Calculated properties

ordered In₀.₂₅Al₀.₇₅P (P4̄3m), Sn substituting for P (Sn_P), alloy with an ordered atomic arrangement
functional: r²SCAN
nearest-neighbor Sn-Al distance (charge state 0): 2.57 Å
Sn displacement from the ideal lattice site, charge state 0: 0.09 Å